DFT results

hydroxylated α-Al₂O₃(0001) termination with 15.3 μ-OH/nm², C atom (in a molecule with no bond to the surface; bonded to 2 O and C) of intact adsorbed EtCOOH, coverage 0.73 per nm²
functional: r2SCAN on r2SCAN+rVV10 geometries
remark: less sure, as electrons probably drifted into a level that the hole pulls down
Bader charge of C (with the core hole, counting its charge): 0.47 e
adsorbate's gain of Bader electrons with the core hole (which overstates the charge transfer): 0.14

F-terminated amorphous HfO₂ (6.7 F nm⁻²), C atom (bonded to O and 2 C; one of 2 alike) of intact adsorbed acetylacetone (enol), coverage 0.84 per nm²
functional: r2SCAN on r2SCAN+rVV10 geometries
remark: one small patch, and a learned potential made the glass; the surface is metastable, as it has a lower form
Bader charge of C (ground state): 0.48 e

adsorbate-free Al (111) facet, C atom (in C11H10Co2O5; bonded to 2 C and 2 Co) of the adsorbed product of the step CCTBA → CO* + C11H10Co2O5* (CCTBA dissociates at its Co-C bond), coverage 0.91 per nm²
functional: r2SCAN on r2SCAN+rVV10 geometries
remark: the product may have lower forms
Bader charge of C (ground state): -0.21 e

4H-SiC in P63mc, vanadium (V, which isn't a vacancy) on Si's site, 4H polytype, charge +1, on the Si site with 4 C at 1.89 to 1.90 Å
functional: r2SCAN
Bader charge of C (mean over 4 atoms 1.9 Å from the defect's centre): -2.33 e
Bader charge of Si (mean over 11 atoms 3.1 Å from the defect's centre): 2.72 e

α-cristobalite SiO2(101) with 4.9 single silanols per nm², C atom (in C6H15O6Si; bonded to H, 2 O and C) of the adsorbed product of the step O-Si(OEt)3* + O3 → O-Si(OEt)2(OCHMe-OOOH)* (earlier: Si(OEt)4 binds at O-H and loses OEt as EtOH), coverage 0.61 per nm²
functional: r2SCAN on r2SCAN+rVV10 geometries
remark: the product may have lower forms
Bader charge of C (ground state): 1.02 e
Bader charge of C (with the core hole, counting its charge): -0.05 e
adsorbate's gain of Bader electrons with the core hole (which overstates the charge transfer): 0.07

symmetrically dimerized bare diamond(100)(2×1) surface, C atom (in C2H6ClSi; bonded to 3 H and Si; one of 2 alike) of reacted SiMe3Cl (split into C2H6ClSi (on C) and CH3 (on C)), coverage 0.99 per nm²
functional: r2SCAN on r2SCAN+rVV10 geometries
remark: other products may be lower
Bader charge of C (ground state): -0.82 e
Bader charge of C (with the core hole, counting its charge): -1.41 e
adsorbate's gain of Bader electrons with the core hole (which overstates the charge transfer): 0.18
range of the initial-state C 1s shifts over the like atoms (highest less lowest): 0.06 eV

bare (101̄0) β-Si₃N₄, C atom (bonded to H and 2 C; one of 5 alike) of intact adsorbed aniline, coverage 0.76 per nm²
functional: r2SCAN on r2SCAN+rVV10 geometries
remark: at best metastable, as a reacted form is lower; a bond of the surface opens
Bader charge of C (ground state): 0.07 e
range of the initial-state C 1s shifts over the like atoms (highest less lowest): 0.64 eV

Ru(0001) with one hcp-bound O atom per four top-layer Ru atoms (2×2 periodicity), C atom (bonded to 3 H and C; 2.9 Å above the adsorbate-free surface's top heavy atom; one of 2 alike) of intact adsorbed SiH2(NEt2)2, coverage 0.57 per nm²
functional: r2SCAN on r2SCAN+rVV10 geometries
remark: partly dissociated, with a bond stretched by over 18%; at best metastable, as a reacted form is lower; a bond of the surface opens
Bader charge of C (ground state): 0.02 e
Bader charge of C (with the core hole, counting its charge): -1.09 e
adsorbate's gain of Bader electrons with the core hole (which overstates the charge transfer): 0.43
range of the initial-state C 1s shifts over the like atoms (highest less lowest): 0.14 eV